Crystal	System	Method	Remark	Result
H-Si(110) surface with each top Si atom singly terminated	etch step (*Si)SiF3 + HF(g) → *SiH + SiF4(g) (HF breaking the last Si-Si back bond; once the site has reacted with 2 HF), in-plane cell area of 1.25 nm²	RPBE//r²SCAN+rVV10	r2SCAN+rVV10 missed its lab check on barriers	intrinsic activation barrier (referenced to the adsorbed reactants) 1.81 eV; transition-state energy relative to the separated reactants 1.79 eV
hydroxylated monoclinic ZrO2(-111) with 4.5×10¹⁴ cm⁻² bridging OH groups	reaction O-Hf(NMe2)3* + H2O → O-Hf(NMe2)2(OH)* + HNMe2 (co-reactant's ligand exchange; following O-H* + Hf(NMe2)4 → O-Hf(NMe2)3* + HNMe2; the grafted Hf is bonded to two O of the surface), surface supercell of 1.33 nm²	r²SCAN+rVV10	this method missed its lab check on barriers; the barrier may be largely the molecule's release from another site	transition-state energy relative to the adsorbed state 1.29 eV; transition-state energy relative to the separated reactants 0.03 eV; reverse activation barrier measured from the adsorbed final state 1.01 eV